Computed values

Compound, Symmetry, Theory, Result
Zn2CdO3, No. 9, HSE, calculated minimum direct energy gap 1.73 eV; crystal density 6.09 g/cm³; formation energy with respect to competing phases 31 meV per atom
Al2SnO5, Pnnm, HSE, calculated minimum direct energy gap 4.37 eV
BiTa2O6F, Imma, HSE, calculated minimum direct energy gap 3.81 eV; calculated band gap including spin-orbit coupling 3.28 eV
ordered GeTe0.5S0.5, No. 11, HSE, calculated minimum direct energy gap 1.11 eV
SnBeSb2, No. 122, HSEsol, calculated minimum direct energy gap 0.75 eV; crystal density 5.67 g/cm³; formation energy with respect to competing phases -28 meV per atom
Ge3Se4, No. 14, HSE, calculated minimum direct energy gap 1.19 eV; calculated band gap including spin-orbit coupling 0.93 eV
BaMnGeS4, Fdd2, HSE, calculated minimum direct energy gap 3.19 eV
ordered In0.75Ga0.25N, No. 8, HSE, calculated minimum direct energy gap 1.06 eV; crystal density 6.79 g/cm³; formation energy with respect to competing phases 102 meV per atom
LiCN, Pnma, HSE, calculated minimum direct energy gap 7.31 eV
P2TeS2, C2/m, HSE, calculated minimum direct energy gap 1.56 eV
CaFe2O4-type Gd2BaO4, -, HSE, calculated minimum direct energy gap 4.70 eV; calculated band gap including spin-orbit coupling 4.68 eV; crystal density 7.58 g/cm³; formation energy with respect to competing phases -18 meV per atom
Ga3K2, No. 139, HSE, calculated minimum direct energy gap 0.87 eV; calculated band gap including spin-orbit coupling 0.71 eV
Na3AsS4, No. 217, HSE, calculated minimum direct energy gap 2.64 eV
cavoite (V3CaO7), -, HSE, calculated minimum direct energy gap 3.95 eV
ZnBaOSe, No. 63, HSE, calculated minimum direct energy gap 3.06 eV
GeMoO4, No. 109, r2SCAN0, calculated minimum direct energy gap 2.32 eV; crystal density 6.34 g/cm³; formation energy with respect to competing phases 31 meV per atom